Fe8Co [I4/mmm] by r2SCAN => magnetization M 2.54 μ_B/atom
Au2Co2TeO6 [C2/m], +4.5% biaxial strain in the (010) plane by HSE06 => magnetization M 0.55 μ_B/atom